r2SCAN gives Y3AlIn2N6 in P3m1 (remark: doubtful: it includes the strain energy of another functional's geometry) an energy of mixing from YAlN2 and YInN2 in the P3m1 structure of 18.39 meV/atom.